trigonal WMoSe₄ (P3̄m1), antimony dopant on a tungsten site (Sb_W), on 1 of 6 sublattice sites by PBE+D3(BJ) → lattice constant a 3.326 Å, lattice constant c 25.36 Å, mean distance from the doped site to its 6 nearest neighbours 2.720 Å, change in volume per atom 2.425 %
monoclinic Hg₆SeTe₅ (Cm) by DFT (PBEsol) → lattice constant a 7.894 Å, lattice constant b 13.67 Å, lattice constant c 7.905 Å, density 7.927 g/cm³, mean distance to the nearest neighbour 2.754 Å, β of the conventional cell 109.5 °
monoclinic Al₂TaVO₈ (Cm) by DFT (PBEsol) → lattice constant a 12.00 Å, lattice constant b 3.697 Å, lattice constant c 6.393 Å
trigonal MoVS₄ (P3̄m1), phosphorus dopant on a sulfur site (P_S) (site 3 of 4), 4.17% P-doped by PBE+D3(BJ) → lattice constant a 3.150 Å, lattice constant c 23.44 Å, mean distance from the doped site to its 3 nearest neighbours 2.365 Å, change in volume per atom -0.582 %
rhombohedral Sc₂F₃Br₃ (R3) by PBE+D3(BJ) → lattice constant a 6.187 Å, lattice constant c 16.74 Å, density 3.470 g/cm³, mean distance to the nearest neighbour 2.281 Å, mean spacing of the layers 5.581 Å
In4SbP3 (P-43m) by DFT (LDA) → lattice constant a 5.992 Å, density 5.202 g/cm³, mean distance to the nearest neighbour 2.576 Å, mean distance from In to its 4 nearest neighbours 2.597 Å
monoclinic Cd₄Zn₂Se₃Te₃ (Cm), aluminum dopant on a cadmium site (Al_Cd) (site 4 of 4), 25% Al-doped by DFT (PBE) → lattice constant a 16.26 Å, lattice constant b 4.518 Å, lattice constant c 10.27 Å, mean distance from the doped site to its 4 nearest neighbours 2.586 Å, change in volume per atom -1.481 %
monoclinic SnGeSi₂O₈ (C2) by DFT (PBE) → lattice constant a 7.288 Å, lattice constant b 7.268 Å, lattice constant c 7.358 Å, density 3.199 g/cm³, mean distance to the nearest neighbour 1.674 Å, mean distance from Ge to its 4 nearest neighbours 1.755 Å
HfSnO4 (Cmmm), W substituting for Sn, under +1.6% of biaxial strain in the (100) plane ({110} on the underlying tetragonal axes), 1 in 4 by DFT (PBE) → lattice constant a 6.847 Å, lattice constant b 7.008 Å, lattice constant c 3.274 Å, mean distance from the doped site to its 6 nearest neighbours 2.002 Å, change in volume per atom 0.553 %
trigonal GeSi₃C₄ (P3m1), arsenic dopant on a carbon site (As_C) (site 1 of 4), on 1 of 16 sublattice sites by DFT (PBEsol) → lattice constant a 3.169 Å, lattice constant c 10.39 Å, mean distance from the doped site to its 4 nearest neighbours 2.242 Å, change in volume per atom 4.654 %
trigonal In₃P₂Sb (P3m1), sulfur dopant on an antimony site (S_Sb), on 1 of 4 sublattice sites by DFT (PBEsol) → lattice constant a 4.289 Å, lattice constant c 10.49 Å, mean distance from the doped site to its 4 nearest neighbours 2.653 Å, change in volume per atom -1.627 %
SnSi5C6 (P3m1), Al substituting for Si (site 4 of 5), 1 in 15 by DFT (PBE) → lattice constant a 3.179 Å, lattice constant c 15.78 Å, mean distance from the doped site to its 4 nearest neighbours 2.009 Å, change in volume per atom 0.799 %
tetragonal Ti₄CN (I4̄m2) by DFT (PBEsol) → lattice constant a 4.157 Å, lattice constant c 8.801 Å, density 4.748 g/cm³, mean distance to the nearest neighbour 2.056 Å, shortest distance between two atoms 2.045 Å
trigonal Pb₆SeTe₅ (P3̄m1) by DFT (r2SCAN) → lattice constant a 4.583 Å, lattice constant c 22.42 Å
In3Al3SbP2As3 (P31m), Zn substituting for Al, 1 in 9 by DFT (PBEsol) → lattice constant a 7.159 Å, lattice constant c 6.848 Å, mean distance from the doped site to its 4 nearest neighbours 2.468 Å, change in volume per atom -0.457 %
hexagonal ScAl₃C₃ (P6₃/mmc) by DFT (PBEsol) → lattice constant a 3.345 Å, lattice constant c 16.64 Å; vs experiment: a = 3.355, c = 16.776 Å